Calculated properties

crystal, space group, functional, computed VBM–CBM gap [eV], measured
trigonal barium digermanide, "P-3m1, no. 164", WC, 0.0, "BaGe2 (orthorhombic, Pnma): band gap = 1.0 eV"
cubic ordered Mg0.25Zn0.75Po, "P-43m, no. 215", PBEsol+SOC, 0.0, -